First-principles data

formula, symmetry, case, functional, remark, result
Mo, "Im-3m, #229", "ordered alloy with selenium at a site fraction x = 1/16 on the molybdenum sublattice, neutral Mo15Se supercell, space group Pm-3m, uniaxial tension along [100], transverse stresses relaxed", r2SCAN meta-GGA, -, volumetric strain at a tensile strain of 13.3% 4.5 %; volumetric strain at a tensile strain of 15% 4.7 %; volumetric strain at a tensile strain of 17.5% 4.1 %
polar Pca2₁ phase of HfO2 with 6.25 cat.% Ti, -, "biaxially strained (+1%) (001) film, single Hf30Ti2O64 SQS, coherent polarization reversal by exchange of the polar and nonpolar spacer layers", r2SCAN+rVV10, -, V/N_cation at the transition state 33.67 Å^3; calculated energy band gap (at the transition state) 3.25 eV
"hydroxylated α-cristobalite SiO2(101) (single silanols, 4.9 OH/nm²)", -, "reaction O-AlMe(OiPr)* + NH3 → O-AlMe(NH2)* + iPrOH (co-reactant's ligand exchange; following O-H* + AlMe2(OiPr) → O-AlMe(OiPr)* + CH4; the grafted Al is bonded to one O and one OH of the surface), simulation box cross-sectional area: 1.63 nm2", r2SCAN+rVV10, not checked against measurements; includes a rearrangement of the surface, reactant adsorption energy (negative if bound) -0.83 eV
aqueous cleavage of the Si-O bond of Si(OH)3-OB(OH)3⁻ (a cluster model of borosilicate glass) by water (helped by NH3), -, "associative pathway, 3 additional explicit waters, etchant concentration 1 mol/L", ωB97M-V/SMD//B3LYP-D4, this method missed its lab check, electronic energy of the post-reactive complex measured from the reactants at infinite separation -54.5 kJ mol⁻¹
an N vacancy near the interface of h-BN on monolayer WSe2, -, "1.9 Å into the h-BN from interface 1, at a site bonded to 3 B", HSE06+D3(BJ), one site in one model; includes a wider rearrangement of the stack; not converged with the cell's size; this method missed its lab check, "vertical charge transition level (0 → +1, at the charge-0 geometry) above the valence band edge of monolayer WSe2 0.91 eV; energy gained by relaxing the defect in charge state +1 from the geometry of charge state 0 0.77 eV; configuration coordinate displacement ΔQ for the +1/0 transition 1.9 amu^½ Å"
theta-Al2O3, "C2/m, #12", "interstitial H atom, net magnetization 1 μB (q = 0), 0 μB (q = -1)", HISS, "one charge is never the lowest (negative U); such barriers missed their lab check, and real ones can be far lower", classical barrier for electron capture at charge state 0 (configuration-coordinate diagram) 0.07 eV; Marcus barrier for electron capture in charge state 0 0.15 eV; Marcus barrier for hole capture in charge state -1 0.14 eV
the transition state for diffusion of N into the Cu(110) surface, -, "1.8 N atoms/nm², between its most stable site up to 2.15 Å deep and that 2.15 to 4.3 Å deep", rev-vdW-DF2, "a whole plane shifted sideways, so it may depend on the slab's size", smaller of the two nitrogen normal-mode frequencies transverse to the reaction path with the host immobilized 285 cm^-1; frozen-host vibration frequency of the nitrogen atom for the harder of its two modes transverse to the path 666 cm^-1
gas-phase dissociation La(NH2)(OiPr)2⁺ → La(OiPr)2 + NH2⁺, -, -, ωB97M-V//ωB97X-D3(BJ), not checked against measurements, ΔE_diss(0 K) 7.61 eV
HfO2, Pca21, "Ti on Hf's site next to interstitial H, charge -2, spin 1/2, about C1 symmetry, nucleus: Hf with 7 O at 2.05 to 2.22 Å, 3.4 Å from the atom with the most spin", HSE06 hybrid DFT, hardly checked against measurements for such a metal; the electron may be partly the host's own; the isotropic part lacks core polarization, isotropic hyperfine coupling constant of ¹⁷⁷Hf 5.59 MHz; dipolar ¹⁷⁷Hf hyperfine coupling constant T (A∥ = a_iso + 2T) -0.14 MHz
amorphous Si3N4 slab bearing 4.3 NH2 and 4.3 NH per square nanometer of surface, -, "etch step (*N)2(*NH)SiF + HCl(g) → (*N)2SiClF···*NH2 (HCl adding across the Si-N back bond (to *NH)), at the reacting Si, whose initial neighbours F, N, N and N sit at 1.61, 1.70, 1.78 and 1.82 Å, lateral cell area 1.16 nm²", RPBE//r2SCAN+rVV10, "not checked against measurements; its edge-sharing tetrahedra may be unusually reactive; one patch of a glass that a learned potential made; one site of one small amorphous model; other bonds change too; the surface is metastable, as it has a lower form", ΔE_rxn from isolated reactants to product -1.98 eV
In-Ga-O in the amorphous phase (In:Ga at. ratio 1:5), -, "O atom (bonded to 3 Ga; 3.05 Å from the defect) at an O vacancy holding one H (charge -1; as H on metal; the missing O was bonded to 3 Ga; nearest metals Ga at 1.7 Å, Ga at 1.8 Å, Ga at 2.2 Å, In at 3.2 Å and Ga at 3.4 Å)", r2SCAN meta-GGA, "such values missed their lab check; a learned potential made the glass; metals trap two of the electrons, and in HSE06 such forms are almost never as stable as charge +1", ¹⁷O QCC (C_Q) 5.84 MHz; asymmetry parameter η of the electric field gradient tensor 0.29
non-crystalline Al2O3 layer over a non-crystalline InGaZnO4 underlayer, -, O atom (bonded to 2 Al at 1.69 to 1.82 Å and 1 Ga at 1.84 Å; 3.2 Å from the defect's centre; 0.1 Å into the amorphous Al2O3 from the interface) at an O vacancy with added F (charge +1; 0.7 Å into the amorphous Al2O3 from the interface) in a stack, HSE06 ΔSCF, atoms' shifts narrowly missed their lab check; one small model of the interface; includes a wider rearrangement of the stack, O 1s binding energy shift with respect to the same atom without the defect 0.81 eV